Calculated properties

Task: estimate the r2SCAN+U result for Fe21Al9O40 (C2, #5).
Answer: energy of formation -2.16 eV/atom